Simulation summary

- carborundum (SiC) (P6₃mc, no. 186), substitutional B on the C site at the (6,2) double Shockley stacking fault on the (0001) plane, charge state -1 in 4H, measured from its bulk cubic site on whichever side of the polar fault is lower in energy, Zhdanov numbers listed towards the Si-terminated face: r2SCAN (VASP) (remark: not checked against measurements; uncertain by about 0.01 eV from the potential step across the fault) E_seg (cubic stacking, 0.9 Å from the fault midplane toward the cation face) 0.169 eV, segregation energy E_seg (negative if favorable) in locally cubic stacking, 1.6 Å from the fault center on the anion-face side 0.234 eV, E_seg (cubic stacking, 3.5 Å from the fault midplane toward the cation face) 0.105 eV, segregation energy E_seg (negative if favorable) in locally cubic stacking, 4.1 Å from the fault center on the anion-face side 0.293 eV, relative energy of the site with local hexagonal stacking 13.5 Å from the fault midplane on the cation-face side 0.077 eV
- gallium monophosphide (GaP) (F4̄3m, no. 216), substitutional Te solute on the P site at a coherent (111) twin boundary, rotation twin, charge state +1, relative to the same bulk site on the lower-energy side of the polar boundary: PBEsol on rescaled r2SCAN geometries (VASP) (remark: not checked against measurements; uncertain by about 0.005 eV from the potential step across the fault) relative energy of the site with local hexagonal stacking 1.2 Å from the fault midplane on the cation-face side -0.035 eV, segregation energy E_seg (negative if favorable) in locally cubic stacking, 2.0 Å from the fault center on the anion-face side -0.012 eV
- elemental silicon (Si) (P6₃/mmc, no. 194), substitutional arsenic atom occupying the silicon site at the (0001) stacking fault of type I3 (T2), charge q = +1, vs. the same site in the bulk crystal: r2SCAN (VASP) (remark: not checked against measurements) site energy at 1.2 Å from the fault center (hexagonal stacking) -0.021 eV, segregation energy in a cubic-stacked layer 2.0 Å from the fault centre 0.011 eV, segregation energy in a cubic-stacked layer 4.3 Å from the fault centre 0.010 eV, site energy at 5.1 Å from the fault center (hexagonal stacking) -0.016 eV, site energy at 13.8 Å from the fault center (hexagonal stacking) 0.000 eV
- indium monophosphide (InP) (F4̄3m, no. 216), Al_In at the (111) intrinsic stacking fault, charge q = 0, vs. the same site in the bulk crystal: r2SCAN (VASP) (remark: not checked against measurements) relative energy of the site with local hexagonal stacking 0.4 Å from the fault midplane on the cation-face side 0.014 eV, site energy E_site in hexagonal (ABA) stacking at a distance of 3.0 Å from the central plane of the fault in the anion-face direction 0.016 eV, E_seg (cubic stacking, 3.9 Å from the fault midplane toward the cation face) -0.003 eV, E_seg (cubic stacking, 10.7 Å from the fault midplane toward the cation face) 0.000 eV
- gallium monoarsenide (GaAs) (F4̄3m, no. 216), As-site Te at the (111) ESF, charge q = +1, vs. the same site in the bulk on the polar fault's lower-energy side: HSE06 on r2SCAN geometries (VASP) (remark: not checked against measurements; uncertain by about 0.005 eV from the potential step across the fault) E_seg (cubic stacking, 1.2 Å from the fault midplane toward the cation face) -0.014 eV, site energy E_site in hexagonal (ABA) stacking at a distance of 2.0 Å from the central plane of the fault in the anion-face direction -0.030 eV
- Ge (Fd-3m), As on Ge's site at the intrinsic stacking fault on (111), charge +1, relative to its site in the bulk: r2SCAN (VASP) (remark: not checked against measurements) site energy at 0.4 Å from the fault center (hexagonal stacking) -0.030 eV, site energy at 2.9 Å from the fault center (hexagonal stacking) -0.016 eV, segregation energy in a cubic-stacked layer 3.7 Å from the fault centre -0.012 eV, segregation energy in a cubic-stacked layer 10.3 Å from the fault centre 0.001 eV
- Al (Fm-3m), Rh on Al's site at the intrinsic stacking fault on (111), relative to its site in the bulk: PBEsol on rescaled r2SCAN geometries (VASP) (remark: not checked against measurements; the reference site may not be converged) site energy at 1.2 Å from the fault center (hexagonal stacking) 0.094 eV, segregation energy in a cubic-stacked layer 3.5 Å from the fault centre 0.117 eV, segregation energy in a cubic-stacked layer 5.8 Å from the fault centre -0.070 eV
- AlP (F-43m), Se on P's site at the intrinsic stacking fault on (111), charge +1, relative to its site in the bulk on the polar fault's lower-energy side: HSE06 on r2SCAN geometries (VASP) (remark: not checked against measurements; uncertain by about 0.005 eV from the potential step across the fault) site energy E_site in hexagonal (ABA) stacking at a distance of 0.4 Å from the central plane of the fault in the anion-face direction 0.044 eV, relative energy of the site with local hexagonal stacking 2.8 Å from the fault midplane on the cation-face side 0.005 eV, E_seg (cubic stacking, 5.9 Å from the fault midplane toward the cation face) -0.005 eV